DFT results

| Compound | Space group | System | Functional | Result |
|---|---|---|---|---|
| GaZn7Co24N6 | R-3m | - | r²SCAN | E_f 0.0 eV/atom |
| Ga2Lu2SrOS6 | P312 | (0001) slab | r²SCAN+rVV10 | γ_surf 0.7 J/m^2 |
| Ni3Pd | C2/m | - | r²SCAN | mean atomic volume 12 Å³ per atom |
| Zn9Ir2Ru | R-3m | - | r²SCAN | mean atomic volume 14 Å³ per atom |
| TiRb2O3 | Cmcm | - | r²SCAN | bulk modulus 39 GPa |
| Co2TiScSi2 | P2_1/m | (001) slab | RPBE | nitrogen adsorption energy calculated with the RPBE functional -0.74 eV |
| GaIn3N4 | I-42m | - | r²SCAN+rVV10 | E_f -0.3 eV/atom |
| Hf2ON2 | P1 | - | HSE06 | theoretical band gap 3.1 eV |
| CaBa4Si2Sb | I4/mcm | - | a learned potential, harmonic, on a structure that the potential relaxed and DFT didn't | MLIP-predicted lowest ω_opt(Γ) (< 0 if imaginary) 21 1/cm; MLIP highest zone-center phonon frequency without the non-analytical correction 296 1/cm; MLIP-predicted frequency of the softest cell-doubling mode (negative for an unstable mode) -54 1/cm; most negative phonon frequency (MLIP, 0 if no imaginary modes) -54 1/cm; highest phonon frequency from a machine-learned interatomic potential 296 1/cm |
| MgV2Si4O11HF | P1 | neutral missing silicon atom | r²SCAN+U | vacancy-induced Δμ_tot 2 μ_B |
| Cs3Ga6Ge7As4 | F-43m | - | r²SCAN+rVV10 | theoretical band gap 0.0 eV |
| TiWO2(PO4)2 | P4/n | - | r²SCAN+U+rVV10 | E_f -2.6 eV/atom |
| ThBaO3 | R3c | (01-12) slab | r²SCAN+rVV10 | γ_surf 1.0 J/m^2 |
| Al2ReW2 | Cmmm | - | r²SCAN | mean atomic volume 15 Å³ per atom |
| ReNaN2 | P-6m2 | - | r²SCANh | theoretical band gap 0.7 eV |
| Ga4ZnCuNbTi | P4/mmm | (113) slab | r²SCAN | γ_surf 1.6 J/m^2 |